DFT results

When a polar o-phase (Pca21) HfO2 (110) film with 4 layers of metal ions and vacuum on both sides (polar axis along c, clean surfaces) is calculated with r²SCAN+rVV10 (remark: not checked against measurements; the k-mesh can miss a band edge), the electron affinity (from the bulk band edge, mean of both faces) is 1.24 eV.
When a free-standing (011) film of 16 cation layers cut from monoclinic (P21/c) ZrO2 (bare) is calculated with one-shot HSE06 on r²SCAN+rVV10 orbitals and geometries (remark: not checked against measurements; the k-mesh can miss a band edge), the electron affinity (from the bulk band edge, mean of both faces) is 1.70 eV.
We ran r²SCAN+rVV10 on a free-standing Hf0.5Zr0.5O2 slab (parent phase: non-polar orthorhombic Pbcn, orientation: (010), cation layers: 6) (cations ordered in alternating Hf and Zr planes, 1 H2O added to each face of the 26 Å² surface cell, Miller indices for a 4.9 × 5.7 × 5.2 Å cell) (remark: not checked against measurements; it may have no barrier to the lower form; sensitive to the arrangement of H; only metastable; the k-mesh can miss a band edge) and found that its electron affinity (from the bulk band edge, face with the higher vacuum level) is 2.67 eV and its electron affinity (from the bulk band edge, face with the lower vacuum level) is 2.28 eV.